With DFT-PBEsol, we obtain for CdLa₂MnO₆ (R3, rhombohedral) (R3 site ordering, fraction of unlike pairs = 57%) a highest spin moment of any atom of 2.519 Bohr magnetons and an energy relative to the R3̄ ordering of 58.08 meV atom⁻¹.

With hybrid DFT (HSE06), we obtain for MgAg₂ZrSe₄ (I4̄, tetragonal) a compression modulus of 46 GPa.

With DFT (r2SCAN), we obtain for Sb₃GaN₄ (P3m1, trigonal) (constrained to the In₃GaN₄ lattice) an average nearest-neighbor distance of 2.077 Å and a mean bond length between the Sb site and its 4 nearest neighbours of 2.224 Å.

With DFT (LDA), we obtain for TaFePt₂ (I4/mmm, tetragonal) (two-up, one-down spin sequence) a mean density of states in a window of roughly ±0.4 eV centred on EF of 0.754 states/eV per atom, a spin polarization ratio near the Fermi energy of -12.78 %, a highest spin moment of any atom of 2.183 Bohr magnetons and an energy referenced to the calculation started from parallel spins of 85.29 meV per Fe atom.

Calculations on KB₂BiO₆ (R3̄, rhombohedral) with optB88-vdW yield an elastic stiffness constant C33 of 55.50 GPa, an elastic stiffness constant C44 of 22.80 GPa, a Poisson's ratio (Voigt–Reuss–Hill average) of 0.284, a longitudinal wave velocity of the polycrystalline aggregate of 4.585 km s⁻¹, a polycrystalline shear wave velocity of 2.520 km s⁻¹ and a Debye temperature derived from elastic moduli of 348.4 K.

With SevenNet-l3i5 (machine-learned potential), we obtain for NaGaPH (P6₃mc, hexagonal) a formation energy from the elements of -0.4 eV atom⁻¹.

Calculations on delta-titanium hydride (ε_[110] = +1%, uniaxial) with DFT (r2SCAN) yield a density of 3.889 g/cm^3, an average nearest-neighbor distance of 1.900 Å, a min. Ti–1NN distance of 1.900 Å, a maximum first-shell Ti–neighbour separation r_max of 1.914 Å and an average lateral strain of -0.744 %. As measured, unstrained TiH2 (fcc, Fm-3m) has a density of 3.75 g/cm³.

Calculations on C₈H₈OSe₂ (P1̄, triclinic) (under 1 GPa pressure) with DFT (LDA) yield a directionally averaged hole effective mass (harmonic mean) of 2.135 m₀.